KAgZnBr4 [P21/m] was studied in r²SCAN+rVV10, where its field gradient Vzz (K) equals -0.87 ×10²¹ V/m², its field gradient's asymmetry (K) equals 0.02, its quadrupole coupling size (K) equals 1.27 MHz, its highest NQR line (K) equals 0.635 MHz, its field gradient Vzz (Ag) equals -5.86 ×10²¹ V/m² and its field gradient's asymmetry (Ag) equals 0.70.
Within r²SCAN, Sr2PtCuN [P4/mmm] is found to have a mean Bader basin volume (Sr) of 17.9 Å³, a mean Bader basin volume (Pt) of 34.8 Å³, a mean Bader basin volume (Cu) of 17.1 Å³ and a mean Bader basin volume (N) of 14.7 Å³.